Computed values

| Crystal | System | Functional | Remark | Result |
|---|---|---|---|---|
| fluorine substituting for oxygen in amorphous InGaZnO4 with a low density of 5.53 g/cm³ | at an O site originally bonded to Ga at 1.81 Å, Ga at 1.90 Å, In at 2.14 Å | HSE06 (relaxed in HSE06) | a learned potential made the glass; not checked against measurements; one site in one model | ΔE_rxn of O vacancy filling (½F2 reference, charge 0 → +1, E_F = E_C, negative when favored) -4.42 eV; ΔE_rxn of O vacancy filling (½F2 reference, charge +2 → +1, E_F = E_C, negative when favored) -4.19 eV |
| F-doped amorphous In-Ga-O (one F_O, In:Ga = 1:5) | at an O site originally bonded to Ga at 1.85 Å, Ga at 1.86 Å, In at 2.18 Å | DD-PBE0 | a learned potential made the glass; not checked against measurements; one site in one model | ΔE_rxn of O vacancy filling (½F2 reference, charge 0 → +1, E_F = E_C, negative when favored) -3.49 eV; ΔE_rxn of O vacancy filling (½F2 reference, charge +2 → +1, E_F = E_C, negative when favored) -6.26 eV |
| single F-for-O substitution in an amorphous oxide with cation composition In:Ga:Zn = 3:2:1 | at an O site originally bonded to Ga at 1.88 Å, Zn at 1.98 Å, In at 2.36 Å, In at 2.58 Å | HSE06 (relaxed in HSE06) | a learned potential made the glass; not checked against measurements; one site in one model | ΔE_rxn of O vacancy filling (½F2 reference, charge 0 → +1, E_F = E_C, negative when favored) -4.82 eV; ΔE_rxn of O vacancy filling (½F2 reference, charge +2 → +1, E_F = E_C, negative when favored) -4.90 eV |
| N-doped amorphous In-Ga-O (one N_O, In:Ga = 1:1) | at an O site originally bonded to Ga at 1.89 Å, Ga at 1.92 Å, In at 2.16 Å, Ga at 2.20 Å | HSE06 | a learned potential made the glass; not checked against measurements, and a related check on crystals missed; one site in one model | ΔE_rxn of O vacancy filling (½N2 reference, charge 0 → -1, E_F = E_C, negative when favored) 0.56 eV; ΔE_rxn of O vacancy filling (½N2 reference, charge +2 → -1, E_F = E_C, negative when favored) 0.77 eV |
| single N-for-O substitution in an amorphous oxide with cation composition In:Ga:Zn = 3:1:2 | at an O site originally bonded to In at 2.07 Å, In at 2.13 Å, In at 2.15 Å | HISS | a learned potential made the glass; not checked against measurements, and a related check on crystals missed; one site in one model | ΔE_rxn of O vacancy filling (½N2 reference, charge 0 → -1, E_F = E_C, negative when favored) 1.02 eV; ΔE_rxn of O vacancy filling (½N2 reference, charge +2 → -1, E_F = E_C, negative when favored) 1.64 eV |
| N-doped amorphous Ga-Zn-O (one N_O, Ga:Zn = 1:5) | at an O site originally bonded to Ga at 1.81 Å, Zn at 1.86 Å, Zn at 1.92 Å | HISS | a learned potential made the glass; not checked against measurements, and a related check on crystals missed; one site in one model | ΔE_rxn of O vacancy filling (½N2 reference, charge 0 → -1, E_F = E_C, negative when favored) 0.06 eV; ΔE_rxn of O vacancy filling (½N2 reference, charge +2 → -1, E_F = E_C, negative when favored) -0.58 eV |
| N-doped amorphous Ga-Zn-O (one N_O, Ga:Zn = 5:1) | at an O site originally bonded to Ga at 1.79 Å, Ga at 1.88 Å, Ga at 1.91 Å | DD-PBE0 | a learned potential made the glass; not checked against measurements, and a related check on crystals missed; one site in one model | ΔE_rxn of O vacancy filling (½N2 reference, charge 0 → -1, E_F = E_C, negative when favored) -0.92 eV |
| Cl on O's site in amorphous In-Ga-Zn oxide (In:Ga:Zn = 1:1:2) | at an O site originally bonded to Zn at 1.94 Å, Zn at 2.00 Å, In at 2.12 Å, Ga at 2.14 Å | DD-PBE0 | a learned potential made the glass; not checked against measurements; one site in one model | ΔE_rxn of O vacancy filling (½Cl2 reference, charge 0 → +1, E_F = E_C, negative when favored) -1.01 eV; ΔE_rxn of O vacancy filling (½Cl2 reference, charge +2 → +1, E_F = E_C, negative when favored) -3.00 eV |